First-principles data

silicon (100) surface (2×1) whose dimers each carry one hydrogen atom and one NH2 group, with all the groups on the same side of the row, C atom (bonded to 3 H and C; one of 3 alike) of intact adsorbed AlEt3, θ = 0.85 nm⁻² by r2SCAN+rVV10 => length of the shortest carbon–hydrogen bond 1.09 angstrom, longest C–H bond length 1.10 angstrom, length of the C–C bond 1.54 angstrom, height along the surface normal, measured from the adsorbate-free slab's topmost heavy atom 2.6 angstrom
gas-phase dissociative ionization e⁻ + NbEtCl4 → NbEtCl3⁺ + Cl + 2 e⁻ by CCSD(T)//ωB97X-D3(BJ) (remark: not checked against measurements; some of this molecule's thresholds have a large triples correction) => 0 K thermochemical limit for the reaction 10.44 eV
α-cristobalite SiO2(101) with 4.9 single silanols per nm², reaction O-InCl2* + Sb(SiMe3)3 → O-InCl(Sb(SiMe3)2)* + SiMe3Cl (ligand swap with a co-reactant; following O-H* + InCl3 → O-InCl2* + HCl; the grafted In is bonded to one O and one OH of the surface), 1.63 nm² cell by r2SCAN+rVV10 (remark: not checked against measurements) => ΔE_ads before reaction (negative if bound) -1.59 eV, E_rxn (separated products vs. separated reactants) -1.30 eV, energy change from separated reactants to products still adsorbed on the surface -1.89 eV, desorption energy of the gaseous product 0.59 eV
fluorinated monoclinic HfO2(-111), with 18.3 F per nm², O atom (bonded to C; one of 5 alike) of intact adsorbed dicobalt hexacarbonyl tert-butylacetylene, coverage 0.76 per nm² by r2SCAN ΔSCF on r2SCAN+rVV10 geometries (remark: not checked against measurements; the surface is metastable, as it has a lower form; a bond of the surface opens; less sure, as electrons probably drifted into a level that the hole pulls down) => core-level O 1s binding-energy shift (relative to O bonded to C in gaseous CCTBA) -0.03 eV, final-state (screening) part of the O 1s shift (relative to O bonded to C in gaseous CCTBA) -0.76 eV
HCO adsorbed on the Ru(0001) surface precovered with 5.9 × 10^14 O atoms/cm², surface cell area 1.02 nm² by rev-vdW-DF2 (remark: this method missed its lab check on clean surfaces) => formation energy w.r.t. CH4(g) + H2O(g) + H2(g) 1.18 eV
hydroxylated α-Al2O3(0001) surface with 15.3 bridging OH groups per nm², band of the Al-O stretch of OH bonded to two Al (mixed with the bend of OH bonded to two Al; one mode per cell) at the reacting site after the step O-H* + SiPh(OMe)3 → O-SiPh(OMe)2* + MeOH, cell area 1.4 nm² by rev-vdW-DF2 (remark: not checked against measurements; the product may have lower forms; less sure, as it couples to atoms that were held) => I_IR per cell (E ⊥ surface) 6.1 km/mol
Mn at the Σ13 (431)[-111] symmetric tilt grain boundary in bcc Mo, one solute atom per 1.01 nm² by r²SCAN (remark: only its sign was checked against measurements) => Rice-Wang embrittlement energy per solute atom, signed negative for embrittlers and positive for cohesion enhancers, solute at its lowest-energy site on either fracture surface -0.55 eV, work of separation with solute minus that without, per area (solute at the most stable site of either fracture surface) -0.09 J m-2
indium zinc oxide (amorphous, 2 In per 1 Zn), Zn atom (neighbours O at 1.93, 1.99, 1.99 and 2.06 Å; nearest metal Zn at 2.92 Å; 2.44 Å from the defect) at interstitial H (charge +1; as a hydroxyl; nearest metals Zn at 2.4 Å, Zn at 2.6 Å, In at 2.7 Å, In at 2.9 Å and In at 2.9 Å) by r²SCAN (remark: such values missed their lab check; a learned potential made the glass; the sign means little, as η is near 1) => ⁶⁷Zn NMR quadrupolar coupling parameter C_Q -23.6 MHz, asymmetry parameter of the nuclear quadrupole interaction 0.99